## (010) 180° DW in polar Pca21-phase ZrO2, with the tetragonal pattern kept and the polar layers in register
LDA on r2SCAN+rVV10 geometries results
remark: not checked against measurements
domain wall energy: 310.8 mJ/m²
Eb for whole-wall migration by one step, oxygen staying within its cation tetrahedron: 54.2 mJ/m²

## (100) 180° DW in polar Pca21-phase HfO2, tetragonal motif and polar-layer registry both preserved, strains εaa = +1.5% and εbb = 0% transverse to the polarization
r2SCAN+rVV10 results
remark: not checked against measurements
domain wall energy: 273 mJ/m²
Eb for whole-wall migration by one step, oxygen staying within its cation tetrahedron: 122.1 mJ/m²
change in polarization across the wall, with oxygen staying in its cation tetrahedron: 102.2 μC/cm2
expansion perpendicular to the domain wall: 4 pm